LAK predicts that 3R-copper(I) chromite has a calculated band gap of 1.83 eV. In the lab, it shows a band gap of 3.2 eV.
BEEF-vdW gives cubic perovskite calcium titanium trioxide a calculated band gap of 1.91 eV. When CaTiO3 (Pnma) is measured, the band gap is 3.5 eV (powder).
BLYP predicts that KV2O4(IO3)3 in Ima2 has a calculated direct band gap of 1.78 eV.
PBE+D3 predicts that cadmium selenochromite spinel (remark: D3 may have made this false) has a spin moment at the Cr site of 2.81 μ_B.